Computed values

r2SCAN+rVV10 predicts that Ba4GaBr3 (P2/c) has a formation energy from the elements of -1.55 eV atom⁻¹.
r2SCAN gives ThNi2P2 (P4/nmm) a formation energy from the elements of -1.07 eV atom⁻¹.
r2SCAN gives CoNi6Ga (P4/mmm) a formation energy from the elements of -0.14 eV atom⁻¹.
r2SCAN+rVV10 predicts that CsLiCeTe3 (P21/m) has a formation energy from the elements of -1.36 eV atom⁻¹.
r2SCAN gives YRuSn (P4/nmm) a formation energy from the elements of -0.62 eV atom⁻¹.
r2SCAN gives Sr2WN3 (P-1) a formation energy from the elements of -1.09 eV atom⁻¹.
r2SCAN gives CuReF6 (Cc) a formation energy from the elements of -2.14 eV atom⁻¹.
r2SCAN gives Ba8PdPt2In (P2/m) a formation energy from the elements of -0.52 eV atom⁻¹.